Simulation summary

compound, symmetry, system, method, calculated E_gap [eV]
Si2Sn, I-4m2, "biaxial ε_∥ = -1%, (001) plane", evGW0@r²SCAN, 0.74
GaB2As3, Imm2, on the lattice of GaB2P3, rVV10, 0.21